First-principles data

Ge (Fd-3m), γ-line for a rigid shift of 1/2[1-10] on the (111) plane, in the shuffle set, under 3% compressive strain along the plane's normal, counting the work against that constant stress | HSE06 on r²SCAN geometries (remark: not checked against measurements) | unstable stacking fault energy (also relaxed sideways) 1549 mJ/m²
BN (F-43m), γ-line for a rigid shift of 1/2[1-10] on the (111) plane, in the glide set | HSE06 on r²SCAN geometries (remark: not checked against measurements; the true top may lie between two points) | unstable stacking fault energy (also relaxed sideways) 3694 mJ/m²
GaSb (F-43m), γ-line for a rigid shift of 1/2[1-10] on the (111) plane, in the shuffle set, under 2% tensile biaxial strain in the plane | HSE06 on r²SCAN geometries (remark: not checked against measurements; the cell has little or no gap) | unstable stacking fault energy (relaxed only along the normal) 1113 mJ/m²
CdTe (F-43m), γ-line for a rigid shift of 1/2[1-10] on the (111) plane, in the shuffle set, under 2% compressive biaxial strain in the plane | HSE06 on r²SCAN geometries (remark: not checked against measurements) | unstable stacking fault energy (also relaxed sideways) 415 mJ/m²
GaN (P6₃mc), γ-line for a rigid shift of 1/3[1-100] on the (0001) plane, in the glide set | r2SCAN (remark: not checked against measurements) | unstable stacking fault energy (relaxed only along the normal) 1913 mJ/m² | fraction of the slip at the energy's maximum (relaxed only along the normal) 0.5 | greatest restoring stress (relaxed only along the normal) 33.35 GPa | fault energy after the whole slip (relaxed only along the normal) 52.4 mJ/m²
ZnS (F-43m), γ-line for a rigid shift of 1/2[1-10] on the (111) plane, in the shuffle set | r2SCAN (remark: not checked against measurements) | unstable stacking fault energy (relaxed only along the normal) 986 mJ/m² | fraction of the slip at the energy's maximum (relaxed only along the normal) 0.5 | greatest restoring stress (relaxed only along the normal) 8.65 GPa
GaAs (P6₃mc), γ-line for a rigid shift of 1/3[2-1-10] on the (0001) plane, in the shuffle set | r2SCAN (remark: not checked against measurements) | unstable stacking fault energy (relaxed only along the normal) 1362 mJ/m² | fraction of the slip at the energy's maximum (relaxed only along the normal) 0.5 | greatest restoring stress (relaxed only along the normal) 11.42 GPa
Au (Fm-3m), γ-line for a rigid shift of 1/6[11-2] on the (111) plane, under 2% tensile biaxial strain in the plane | RPBE on r²SCAN geometries (remark: not checked against measurements) | unstable stacking fault energy (relaxed only along the normal) 106 mJ/m² | fault energy after the whole slip (relaxed only along the normal) 53.9 mJ/m²
PtSi (Pnma), slip along [010] on the (001) plane, between atomic planes 0.98 Å apart, axes b < a < c | LDA on r²SCAN geometries (remark: not checked against measurements) | unstable stacking fault energy (relaxed only along the normal) 1636 mJ/m²
Ru (P6₃/mmc), γ-line for a rigid shift of 1/3[1-100] on the (0001) plane, under 2% tensile biaxial strain in the plane | PBEsol on r²SCAN geometries (remark: not checked against measurements) | unstable stacking fault energy (relaxed only along the normal) 1062 mJ/m² | fault energy after the whole slip (relaxed only along the normal) 727 mJ/m²
Cu (Fm-3m), γ-line for a rigid shift of 1/6[11-2] on the (111) plane, under 3% compressive strain along the plane's normal, counting the work against that constant stress | PBEsol on r²SCAN geometries (remark: not checked against measurements) | unstable stacking fault energy (relaxed only along the normal) 248 mJ/m² | fault energy after the whole slip (relaxed only along the normal) 58.6 mJ/m²